Within r²SCAN+rVV10, an unsupported (010) nanosheet comprising 6 cationic layers of m-Hf0.5Zr0.5O2 (P21/c) (Hf and Zr in alternate planes, at +3% biaxial strain, bare) (remark: not checked against measurements) is found to have a cation layer 1–2 spacing (surface layer = 1, avg. of both sides) of 2.337 angstrom, a cation layer 2–3 spacing (surface layer = 1, avg. of both sides) of 2.601 angstrom and a cation layer 3–4 spacing (surface layer = 1, avg. of both sides) of 2.523 angstrom.